Simulation summary

Task: estimate the r2SCAN result for interstitial H complexed with a Ti-on-Hf substitution (H(i)–Ti(Hf)) in monoclinic HfO2 (most stable configuration of each charge state) (remark: the pair may not be bound; the supercell may bias an open shell's anisotropy; not checked against measurements).
Answer: ∂E^f/∂ε_biax, (001) plane, tensile ε > 0, q = -2, EF = VBM -76 meV/% and formation energy change per unit tensile strain under [100] uniaxial stress, q = -2, EF at the valence band maximum -115 meV/%

Q: What does PBE0-D3(BJ)//ωB97X-D3(BJ) give for the vapor-phase conversion of ZnCl2 and Si2H6 into ZnHCl and SiH3SiH2Cl by exchange of ligands (remark: not checked against measurements)?
A: The ΔH_rxn at 298 K is 25.2 kJ/mol.

Q: What does ωB97M-V/C-PCM//B3LYP-D4 with no outer waters give for the aqueous-phase substitution reaction [Au(H2O)2]⁺ + C2H8N2 → [Au(C2H9N2)(OH)]⁺ + H2O (ligand, in any protonation state: ethylenediamine) (remark: the same calculation in ωB97M-V/SMD missed its lab check)?
A: The binding constant expressed as log10 K at 25 °C is 17.6.

Q: What does optB88-vdW//rev-vdW-DF2 give for the reaction Ir(EtCp)* → Ir(cyclo[C(CHCH3)CHCHCHCH])* + H* on Ir(111) (remark: the same calculation in rev-vdW-DF2 missed its lab check)?
A: The transition-state energy relative to the adsorbed reactant is 0.81 eV.

Q: What does r2SCAN give for a Ga atom (bonded to 4 O; 2.82 Å from the defect) at an O vacancy holding two H (charge 0; as two H on metals; the missing O was bonded to 1 In and 2 Ga; nearest metals Ga at 1.8 Å, In at 2.2 Å, Ga at 2.5 Å, Ga at 2.9 Å and Ga at 3.5 Å) in amorphous In-Ga-O with In:Ga = 3:1 (remark: not checked against measurements; a learned potential made the glass; with the core hole its sign may differ)?
A: The Ga 1s BE shift (initial state only) vs. mean Ga BE of the defect-free film is -0.02 eV and the initial-state Ga 1s core-level binding energy shift relative to the same atom in the defect-free structure is -0.10 eV.

Q: What does RPBE give for a Ni-on-Si substitution (Ni(Si)) in cubic Mo3Si (Pm-3n) (remark: not checked against measurements)?
A: The formation energy relative to the most stable Ni site in the extreme Mo-rich limit, where a native defect has zero formation energy is 0.00 eV, the formation energy relative to the most stable Ni site in the extreme Si-rich limit, where a native defect has zero formation energy is 1.16 eV and the formation energy relative to the most stable Ni site, at the midpoint of the chemical potential range is 0.00 eV.

Q: What does r2SCAN with semicore states give for an O atom (bonded to 3 In at 2.12 to 2.19 Å) in amorphous form of In2O3 (quenched sample no. 1, free of defects) (remark: such values missed their lab check; a learned potential made the glass)?
A: The C_Q(¹⁷O) is 4.31 MHz.

Q: What does ωB97M-V/SMD//B3LYP-D4 with no outer waters give for the aqueous conversion of [Zn(HPO4)(H2O)5] (octahedral, singlet, ligand bound by 1 phosphoryl O, protonated at phosphoryl O) to [Zn(HPO4)(H2O)3] (tetrahedral, singlet, ligand bound by 1 phosphoryl O, protonated at phosphoryl O) (balanced by liquid water; ligand, in any protonation state: phosphate) (remark: not checked against measurements)?
A: The standard Gibbs energy difference (products − reactants) at 25 °C is 21.8 kJ/mol.

Q: What does ωB97M-V//ωB97X-D3(BJ) give for gaseous SnCl2(NEtMe) (name: dichloro(ethylmethylamido)tin) (remark: the ion is at best metastable)?
A: The ΔE_relax (cation, neutral geometry → cation geometry) is -0.98 eV.

Task: estimate the PBE0-D3(BJ) result for the gas-phase reaction Ti(C5Me5)(OMe)3 + H2O → Ti(C5Me5)(OH)(OMe)2 + MeOH.
Answer: imaginary frequency of the transition state (absolute value) 722 1/cm, TS O-H bond distance (cleaving bond) 1.164 Å, TS Ti-O bond distance (cleaving bond) 2.096 Å, internuclear distance of the partially formed O-H bond in the activated complex 1.227 Å and internuclear distance of the partially formed Ti-O bond in the activated complex 2.129 Å

Q: What does ωB97M-V/SMD//B3LYP-D4 give for the aqueous cleavage of the Si-C bond of Si(OH)3-CH2OH (a cluster model of a low-k film, as made or after a plasma) by F⁻ (3 further explicit waters, etchant at 1 mol/L, associative path) (remark: this method missed its lab check)?
A: The G(reactant complex) − G(separated reactants) at 25 °C is 14.3 kJ/mol, the Gibbs free energy of the first transition state (Si-F bond formation) relative to the separated reactants at 25 °C is 35.7 kJ/mol, the ΔG of the adduct intermediate with respect to the separate reactants at 25 °C is 23.5 kJ/mol, the ΔG(isolated reactants → transition state 2) for Si–C cleavage accompanied by H transfer at 25 °C is 139.5 kJ/mol and the G(product complex) − G(separated reactants) at 25 °C is -86.0 kJ/mol.

Task: estimate the PBEsol at r2SCAN's lattice result for a Zr-on-Si substitution complexed with a C-on-Si substitution (Zr(Si)–C(Si)) in alpha-quartz SiO2 (P3_221) (C1-symmetric defect with net charge 0) (remark: the structure may be metastable in r2SCAN).
Answer: average C–O bond length over 3 bonds to the defect C 1.381 Å

Task: estimate the r2SCAN result for an In atom (bonded to 6 O at 2.16 to 2.25 Å) in amorphous InGaZnO_x (In/Ga/Zn molar ratio 4/2/3) (quenched sample no. 5, free of defects) (remark: such values missed their lab check, which had only other elements; a learned potential made the glass).
Answer: ¹¹⁵In quadrupolar coupling constant C_Q -90 MHz and asymmetry parameter η of the electric field gradient tensor 0.89

Task: estimate the HSE06 on r2SCAN geometries result for an O atom (neighbours Ga at 1.89 Å (which has 4 O), In at 2.07 Å (5 O), In at 2.14 Å (4 O); 2.32 Å from the defect) at an O vacancy (charge +1; the missing O was bonded to 3 In and 1 Zn; nearest metals Zn at 1.8 Å, In at 2.0 Å, In at 2.3 Å, In at 2.5 Å and Ga at 3.6 Å) in amorphous form of InGaZnO4 (remark: not checked against measurements; a learned potential made the glass; this form is never the stable one in HSE06).
Answer: A_iso(¹⁷O) -76.0 MHz, ¹⁷O hyperfine tensor eigenvalue closest to zero -62.0 MHz, principal ¹⁷O hyperfine coupling constant of intermediate magnitude -62.0 MHz and principal ¹⁷O hyperfine coupling constant of largest magnitude -105 MHz

Task: estimate the RPBE ΔSCF on r2SCAN+rVV10 geometries result for a surface Co atom (bonded to 7 Si, and to Al of the adsorbate; 0.6 Å below the adsorbate-free surface's top heavy atom) beside reacted AlMe2(OiPr) (split into C4H10AlO (on Co and Si) and CH3 (on Si)) on adsorbate-free (111) surface of CoSi2 with Si/Co/Si as its top three atomic layers (areal coverage of 0.91 per square nanometer) (remark: its lab check passed, but had no case like this; its calibration, in a metal, may not carry over; other products may be lower).
Answer: Fermi-referenced Co 2p3/2 XPS binding energy calibrated to a single measured peak 778.58 eV

Q: What does r2SCAN give for the Rh adatom on Si-terminated MnP-type RhSi(011) (ideal cut, lowest-energy termination) (remark: this method missed its lab check on pure metals' adatoms; may include the magnetism of the slab's underside; uses lower magnetic states in which it wasn't relaxed)?
A: The energy barrier to migration parallel to [100] is 1.47 eV, the Q∥ (E_f + Em) for diffusion parallel to [100], stoichiometric crystal at 300 °C is 2.88 eV, the hopping barrier across [100] is 1.15 eV and the Q⊥ (E_f + Em) for diffusion perpendicular to [100], stoichiometric crystal at 300 °C is 2.56 eV.

Q: What does ωB97X-D3(BJ) give for the entrance-channel complex of the gas-phase RhCl(CO)2 + SiH2Cl2 → RhH(SiHCl2)Cl(CO)2 oxidative addition (S = 0)?
A: The ΔS with respect to the free reactants at 298 K and 1 bar is -169.6 J/(mol K), the Rh–Cl bond length (additional bond between the reactants) is 2.43 Å, the Mayer bond index of the additional Rh–Cl bond joining the two reactants is 0.40, the Cl–Si bond length (additional bond between the reactants) is 2.85 Å, the Mayer bond index of the additional Cl–Si bond joining the two reactants is 0.23 and the net Hirshfeld charge on the first reactant moiety is -0.07 e.

Q: What does r2SCAN give for a Ga atom (neighbours O at 1.82, 1.82, 1.85 and 1.88 Å; nearest metal In at 2.81 Å) in amorphous InGaZnO_x (In/Ga/Zn molar ratio 3/1/2) (quenched sample no. 2, free of defects) (remark: not checked against measurements; a learned potential made the glass)?
A: The Ga 1s BE shift (initial state only) vs. mean Ga BE of the defect-free film is 0.11 eV.

Task: estimate the r2SCAN+rVV10//rev-vdW-DF2 result for Al-terminated Al3Ta(110) with an adlayer of NH (supercell area of 1.4 nm²) (remark: not checked against measurements; the surface itself rearranges; lies above a mixture of thinner and denser layers in rev-vdW-DF2).
Answer: average formation energy per adsorbate at a coverage of 8.6 nm⁻², relative to gas-phase NH3 and H2 -0.70 eV

Task: estimate the PBEsol (partly with r2SCAN force constants) + T-matrix and Boltzmann transport result for a Mo-on-B substitution (Mo(B)) in cubic BAs (q = +1, 2 unpaired spins, without phonon-carrier scattering) (remark: the same calculation in r2SCAN missed its lab check on dopants that give free carriers; leaves out scattering by the defect's spin or reorientation; from a small supercell, whose images affect the defect strongly).
Answer: critical defect concentration for a 10% drop in κL at 300 K 4.6e+17 cm⁻³ and critical defect concentration for a 50% drop in κL at 300 K 4.9e+18 cm⁻³

Task: estimate the B2GP-PLYP-D3(BJ)//ωB97X-D3(BJ) result for the gas-phase dissociative ionization e⁻ + TeH(NCO) → Te(NCO)⁺ + H + 2 e⁻ (remark: not checked against measurements).
Answer: thermodynamic energy threshold E_thr at 0 K 11.15 eV

Q: What does PBEsol on r2SCAN+rVV10 geometries give for an Y_Hf–V_O pair at the 180° domain wall lying in the (100) plane of the polar o-phase (Pca2₁) of Hf0.5Zr0.5O2 (tetragonal pattern: kept, polar layers: in register, cation order: alternating planes along c, defect charge: +1, positions in nonpolar parent cell: (0, 0, 0) and (0.25, -0.25, 0.25), O site coordination: 3, wall area per defect: 51 Å², wall motion path: O stays in its cation tetrahedron) (remark: not checked against measurements; the defect changes its form as the wall passes; a layer can be half reversed, so the wall's places are only nominal; the wall slides freely from some places; the fixed cell favours places midway through a step; depends on the cell's width; uncorrected for its images' field, which can attract the wall)?
A: The ΔE_barrier for the DW to pass the defect, overall, easier direction is 0.838 eV and the overall activation energy for the domain wall to cross the defect, harder direction is 0.969 eV.

Q: What does PBE0-D3(BJ)//ωB97X-D3(BJ) give for the removal of CHF from gaseous CH2FCHF to leave CH2F (parent molecule: 1,2-difluoroethyl radical) (remark: not checked against measurements)?
A: The 0 K bond dissociation energy is 4.01 eV.

Q: What does PBE0-D3(BJ) give for gaseous MgCl(NMe2)?
A: The Mg-L bond length (L bound through Cl) is 2.183 Å, the Mg-L bond length (L bound through N) is 1.882 Å, the intrinsic atomic orbital (IAO) charge of the central Mg atom is 1.61 e and the atoms-in-molecules (AIM) charge of the central Mg atom is 1.69 e.